DFT results

TeS$_{3}$ (Im-3m), phosphorus on the tellurium site ($\mathrm{P_{Te}}$), 1 out of 8 | DFT (LDA) | substitutional energy: -0.45 eV
Hg$_{2}$ZnSSe$_{2}$ (010) surface (Cm), thickness t = 6.3 Å | DFT-PBE | mean distance to the closest neighbouring atom: 2.453 angstrom | separation of the film's two opposite outermost atomic planes: 4.724 angstrom | shortest interatomic distance: 2.276 angstrom
In3Ga2P3As2 (Cm), neutral As vacancy (next to 1 Ga and 3 In), 30-atom cell | DFT-r2SCAN | mean radial shift ⟨Δr⟩ of the defect's first neighbours (negative if inward): -0.255 angstrom | maximum change in position of a host atom: 0.486 angstrom
alpha-quartz SiO2 (P3121), (0001) surface, 16.4 Å film | SCAN | ionization energy: 8.74 eV; vs expt.: SiO2 (amorphous): ionisation energy 9.4 eV
Li$_{16}$Nb$_{2}$N$_{8}$O (R-3), neutral lithium monovacancy ($\mathrm{V_{Li}}$) (next to 6 Li and 4 N), cell size N$_{atoms}$ = 27 | DFT-PBE | mean radial shift ⟨Δr⟩ of the defect's first neighbours (negative if inward): -0.082 angstrom | maximum change in position of a host atom: 0.222 angstrom
MoCrC2 (P63/mmc), neutral Cr vacancy, 32-atom cell, from the pure elements | SevenNet-0 (machine-learned potential) | ΔE$_{f}$: 3.16 eV
Ni, slab cut parallel to the (111) plane, approx. thickness 10 Å, Au instead of the outermost Ni | DFT-PBE | net spin moment: 0.36 μ_B/atom
NbRu$_{2}$Ir (P4/mmm), neutral antisite ruthenium on the iridium sublattice ($\mathrm{Ru_{Ir}}$), cell size N$_{atoms}$ = 32 | DFT-PBEsol | mean radial shift ⟨Δr⟩ of the defect's first neighbours (negative if inward): -0.006 angstrom | maximum change in position of a host atom: 0.010 angstrom
Zr2SnPtS8 (C2/m), sheet, 1 layer | PBE+D3(BJ) | calculated band gap E$_{g}$: 0.96 eV
Co4HfZrSi4 (P4/mmm), Ge substituting for Si (site 2 of 2), 12.5% Ge | DFT-PBEsol | DOS near E$_{F}$ (about ±0.4 eV): 0.581 states/eV per atom
SnPb3O4 (I4mm), sheet, 1 layer | PBE0@PBE (remark: doubtful) | electron affinity χ: 1.38 eV
Mo4S2Se5Te (P3m1), P substituting for S (site 1 of 2), 1 in 6 | r2SCAN+D3(BJ) | substitutional energy: 1.59 eV